DFT results

Within MS2, a sheet of Bi5SbSeTe8 (biaxial strain ε∥ = -2%) is found to have an E_vac − E_VBM of 5.14 eV. A sheet of SnBiSbTe4 (+3% uniaxial strain in its plane, at right angles to a shortest lattice vector) was studied in DFT (LDA), where its E_vac − E_VBM equals 5.30 eV. A sheet of ReWNbS6 was studied in DFT (PBE), where its E_vac − E_VBM equals 5.73 eV. A sheet of MoS2 was studied in PBE+SOC, where its E_vac − E_VBM equals 5.89 eV.